First-principles data

With r²SCAN+rVV10, we obtain for adsorbed SnH<sub>4</sub> on alpha-cristobalite SiO<sub>2</sub>(101), 4.9 single SiOH/nm² (molecularly adsorbed at 0.61 per nm²) (remark: this method missed its lab check) an adsorption energy E<sub>ads</sub> (negative = exothermic) of -0.27 eV.